First-principles data

At the ωB97M(2)//PBE0-D3(BJ) level, the gas-phase reaction GeCl3(O2CH) → GeHCl3 + CO2 (remark: not checked against measurements) shows an activation enthalpy at 298 K (one step) of 208.5 kJ/mol.

According to ωB97M(2)//PBE0-D3(BJ), the gas-phase reaction Al(Me-amd)Cl2 → Al(CH3)Cl2 + CH3NCNCH3 (Me-amd: N,N'-dimethylacetamidinate) (remark: the same calculation in ωB97M-V missed its lab check on main-group barriers; the saddle lies below the separated products; a bond opens before this saddle, over an unknown barrier) has an activation enthalpy at 298 K (one step) of 257.4 kJ/mol.

At the ωB97M-V//ωB97X-D3(BJ) level, the gas-phase reaction CoCp(CO) + SiH3NHSiH3 → CoH(N(SiH3)2)Cp(CO) (second reactant: a molecular model of an imide bridge; surface modeled: silicon nitride) (remark: not checked against measurements) shows an activation enthalpy at 298 K (from separated reactants, triplet path) of 121.6 kJ/mol.

At the ωB97M-V//PBE0-D3(BJ) level, the gas-phase reaction SeH(vinyl) → Se + C2H4 (remark: not checked against measurements; spin-contaminated; the products need a change of spin) shows an activation enthalpy at 298 K (one step) of 189.1 kJ/mol, a Gibbs energy of activation at 298 K and 1 bar (one step) of 188 kJ/mol, a Gibbs energy of activation at 500 K and 1 bar (one step) of 188 kJ/mol and a Gibbs energy of activation at 700 K and 1 bar (one step) of 189 kJ/mol.

At the r2SCAN-D4//PBE0-D3(BJ) level, the gas-phase reaction Ru(EtCp)(dmpd) + H2 → Ru(EtCp)H + Hdmpd (dmpd: 2,4-dimethylpentadienyl) (remark: not checked against measurements; the saddle lies below the separated products; oxidative addition wasn't searched) shows an activation enthalpy at 298 K (one step, from separated reactants) of 163.8 kJ/mol.

According to CCSD(T)//PBE0-D3(BJ), the gas-phase reaction TiCp(NMe2)3 + H2O → Ti(NMe2)3(OH) + CpH (remark: not checked against measurements; the barrier from the reactants' complex may be much higher) has an activation enthalpy at 298 K (one step, from separated reactants) of 96.8 kJ/mol.

At the CCSD(T)//PBE0-D3(BJ) level, the gas-phase reaction SiH2Br2 → SiBr2 + H2 (remark: the same calculation in ωB97M-V missed its lab check) shows an activation enthalpy at 298 K (one step) of 291.3 kJ/mol.

According to r2SCAN-D4//PBE0-D3(BJ), the gas-phase reaction CoCl2 + H2 → CoHCl + HCl (remark: not checked against measurements; the saddle lies below the separated products; oxidative addition wasn't searched) has an activation enthalpy at 298 K (one step, from separated reactants) of 132.3 kJ/mol.

At the ωB97M-V//PBE0-D3(BJ) level, the gas-phase reaction SiH2(NMe2)2 → SiH3(NMe2) + MeN=CH2 (remark: not checked against measurements) shows an activation enthalpy at 298 K (one step) of 294.7 kJ/mol, a Gibbs energy of activation at 298 K and 1 bar (one step) of 298 kJ/mol, a Gibbs energy of activation at 500 K and 1 bar (one step) of 299 kJ/mol and a Gibbs energy of activation at 700 K and 1 bar (one step) of 301 kJ/mol.

At the ωB97M(2)//PBE0-D3(BJ) level, the gas-phase reaction BH2Br → BBr + H2 (remark: the same calculation in ωB97M-V missed its lab check on main-group barriers) shows an activation enthalpy at 298 K (one step) of 384.8 kJ/mol.

At the r2SCAN-D4//PBE0-D3(BJ) level, the gas-phase reaction PF3 + H2O → PF2(OH) + HF (remark: not checked against measurements; the barrier from the reactants' complex may be much higher) shows an activation enthalpy at 298 K (one step, from separated reactants) of 121.8 kJ/mol.

According to PBE0-D3(BJ)//ωB97X-D3(BJ), the vapor-phase ligand metathesis of MoO2Br2 with Si2H6 giving MoH(O)2Br and SiH3SiH2Br (remark: not checked against measurements) has an activation enthalpy at 298 K (from separated reactants, singlet path) of 98.6 kJ/mol.

At the ωB97M(2)//PBE0-D3(BJ) level, the gas-phase reaction Ir(thd)(CO)2 + H2 → IrH(CO)2 + Hthd (thd: 2,2,6,6-tetramethyl-3,5-heptanedionato) (remark: not checked against measurements; the saddle lies below the separated products; oxidative addition wasn't searched) shows an activation enthalpy at 298 K (one step, from separated reactants) of 137.3 kJ/mol.

According to ωB97M-V//PBE0-D3(BJ), the gas-phase reaction Ru(thd)2(CO)2 + H2 → RuH(thd)(CO)2 + Hthd (thd: 2,2,6,6-tetramethyl-3,5-heptanedionato) (remark: not checked against measurements; oxidative addition wasn't searched) has an activation enthalpy at 298 K (one step, from separated reactants) of 154.2 kJ/mol, a Gibbs energy of activation at 298 K and 1 bar (one step, from separated reactants) of 185 kJ/mol, a Gibbs energy of activation at 500 K and 1 bar (one step, from separated reactants) of 207 kJ/mol and a Gibbs energy of activation at 700 K and 1 bar (one step, from separated reactants) of 229 kJ/mol.

According to r2SCAN-D4//ωB97X-D3(BJ), the gas-phase reaction Si(CH3)3(N(CH3)2) + cyclo[NHSiH2NHSiH2] → Si(CH3)3(cyclo[NSiH2NHSiH2]) + HN(CH3)2 (second reactant: a molecular model of a silazane ring of two Si; surface modeled: silicon nitride) (remark: not checked against measurements; a structure keeps a stray imaginary mode) has an activation enthalpy at 298 K (from separated reactants, singlet path) of 101.3 kJ/mol.

According to PBE0-D3(BJ), the gas-phase reaction ReO3Et → ReO3H + C2H4 (remark: not checked against measurements) has an activation enthalpy at 298 K (one step) of 253.1 kJ/mol and an activation entropy at 298 K and 1 bar (one step) of -16 J/(mol K).

According to PBE0-D3(BJ), the gas-phase reaction SiH3(SH) → SiH2 + H2S (remark: not checked against measurements; the saddle lies below the separated products) has an activation enthalpy at 298 K (one step) of 248.3 kJ/mol and an activation entropy at 298 K and 1 bar (one step) of 9 J/(mol K).

At the r2SCAN-D4//PBE0-D3(BJ) level, the gas-phase reaction BiH2(NCO) → BiH + HNCO (remark: not checked against measurements; the products need a change of spin) shows an activation enthalpy at 298 K (one step) of 141.8 kJ/mol.

At the CCSD(T)//ωB97X-D3(BJ) level, the protonolysis reaction MoCl4(g) + HCOOH(g) → Mo(HCOO)Cl3(g) + HCl(g) (remark: the same calculation in ωB97M-V missed its lab check on activation energies; its basis overbinds saddles with such heavy atoms, so the barrier is probably too low) shows an activation enthalpy at 298 K (from separated reactants, triplet path) of 16.6 kJ/mol.

At the r2SCAN-D4//PBE0-D3(BJ) level, the gas-phase reaction Mo(OiPr)6 → MoH(OiPr)5 + Me2CO (remark: not checked against measurements) shows an activation enthalpy at 298 K (one step) of 180.3 kJ/mol.

According to r2SCAN-D4//ωB97X-D3(BJ), the bimolecular gas-phase abstraction step Cl + SiH2I2 → SiHI2 + HCl (remark: the same calculation in ωB97M-V missed its lab check on activation energies; a lower saddle may exist) has an activation enthalpy at 298 K (from separated reactants, doublet path) of -15.1 kJ/mol.

According to CCSD(T)//PBE0-D3(BJ), the gas-phase reaction SiMe2(OMe)2 + HF → SiMeF(OMe)2 + CH4 (remark: not checked against measurements; the barrier from the reactants' complex may be much higher) has an activation enthalpy at 298 K (one step, from separated reactants) of 139.8 kJ/mol.

According to r2SCAN-D4//PBE0-D3(BJ), the gas-phase reaction GeH3I → GeH2 + HI (remark: not checked against measurements; the saddle lies below the separated products) has an activation enthalpy at 298 K (one step) of 209.1 kJ/mol.

At the ωB97M-V//PBE0-D3(BJ) level, the gas-phase reaction BiH2(hmds) → BiH + SiMe3(NHSiMe3) (hmds: bis(trimethylsilyl)amido) (remark: not checked against measurements; the products need a change of spin) shows an activation enthalpy at 298 K (one step) of 145.0 kJ/mol, a Gibbs energy of activation at 298 K and 1 bar (one step) of 144 kJ/mol, a Gibbs energy of activation at 500 K and 1 bar (one step) of 145 kJ/mol and a Gibbs energy of activation at 700 K and 1 bar (one step) of 146 kJ/mol.